[rev-vdW-DF2] Ni(CH3CH(CH3)NC(CH3)NC(CH3)CH3) adsorbed on Ni-terminated δ-Ni2Si(100) (axes b < a < c): Ni-N bond length within the adsorbate = 1.92 Å